Calculated properties

wurtzite gallium mononitride in P6_3mc, No. 186, defect pair of manganese at the gallium position and indium at the gallium position, charge +1, spin 3/2, about C1 symmetry, nucleus: Ga with 4 N at 1.93 to 1.97 Å, 3.21 Å from the atom with the most spin
functional: r2SCAN on HSE06 geometries
nuclear quadrupole coupling constant (NQCC) of gallium-69: 11.3 MHz
spin density integrated over the atom's Voronoi cell: 0.014 electrons

β-gallium sesquioxide in C2/m, No. 12, defect pair of lithium at an interstitial site and zinc at the gallium position, charge +2, spin 1, on the Ga site with 4 O at a mean 1.84 Å, about Cs symmetry, nucleus: Ga with 6 O at 1.92 to 2.06 Å, 2.02 Å from the atom with the most spin, mean of 2 alike
functional: PBEsol on HSE06 geometries
nuclear quadrupole coupling constant (NQCC) of gallium-69: 12.0 MHz
spin density integrated over the atom's Voronoi cell: -0.005 electrons